First-principles data

ZnCdCu2F8 (space group Cccm) / r2SCANh (remark: doubtful: it includes the strain energy of another functional's geometry) / energy relative to the I422 order: -2.530 meV/atom